hexagonal La2O3 (lanthanum oxide) (#191) was studied in PBE+D3, where its mean electronic relative permittivity equals 3.664. Measurements on La2O3 (P-3m1) find an electronic permittivity of 4 (from refractive index squared).